Calculated properties

near-interface Cu_Ga plus H in an a-SiO₂/a-InGaZnO₄ stack, 2.8 Å into the amorphous InGaZnO4 from interface 1; r2SCAN (remark: one site in one model; one charge is only metastable; the glass itself may hold the carrier; not checked against measurements); Et − Ev (0/-1), a-InGaZnO₄ 1.96 eV